According to DFT (PBEsol), Pd3CaSr2Si6 (C2/m) has a wavenumber of the lowest-lying optical phonon at the Brillouin zone centre (negative if imaginary) of 69.11 cm^-1.